crystal & system & functional & result \\
\hline
gaseous MnCl(CO)2⁺ & sextet, cation of: dicarbonylchloromanganese & ωB97X-D3(BJ) & q$_{Hirshfeld}$(Mn) 0.60 e; q$_{Hirshfeld}$(Cl) -0.17 e; net charge on each carbonyl ligand from Hirshfeld population analysis 0.28 e; Hirshfeld atomic spin population of manganese 4.63; Hirshfeld atomic spin population of chlorine 0.21; Hirshfeld spin population per carbonyl ligand 0.08 \\
gaseous MnBr2⁻ & quintet, anion of: manganese dibromide & ωB97X-D3(BJ) & q$_{Hirshfeld}$(Mn) -0.12 e; per-atom Br Hirshfeld charge -0.44 e; Hirshfeld atomic spin population of manganese 3.91; Hirshfeld atomic spin population of each Br 0.05 \\
gaseous MnI3 & name: manganese triiodide & ωB97X-D3(BJ) & q$_{Hirshfeld}$(Mn) 0.30 e; algebraically smallest Hirshfeld charge of an individual iodine atom -0.24 e; most positive Hirshfeld charge on a single I atom -0.03 e; Hirshfeld atomic spin population of manganese 4.59; lowest integrated spin density on a single I atom (Hirshfeld partitioning) -0.36; highest Hirshfeld-partitioned spin population at a single I center 0.14 \\
gaseous Mn(MeCp)(CO)2⁺ & quartet, cation of: dicarbonyl(methylcyclopentadienyl)manganese & ωB97X-D3(BJ) & q$_{Hirshfeld}$(Mn) 0.28 e; sum of Hirshfeld atomic charges over the MeCp ligand 0.35 e; net charge on each carbonyl ligand from Hirshfeld population analysis 0.19 e; Hirshfeld atomic spin population of manganese 2.90; Hirshfeld spin population on the MeCp ligand 0.02; Hirshfeld spin population per carbonyl ligand 0.04 \\